polar orthorhombic (Pca21) Hf₀.₅Zr₀.₅O₂ with Ba on 6.25% of the cation sites and compensating vacancies on 3.12% of the O sites, film orientation (001), biaxial strain -2%, one Hf₁₅Zr₁₅Ba₂O₆₂ SQS, switching path: uniform, via tetragonal / r²SCAN+rVV10 (remark: not checked against measurements; the tetragonal structure is distorted; the reversed state isn't stable) / energy barrier to the tetragonal phase: 47.8 meV per formula unit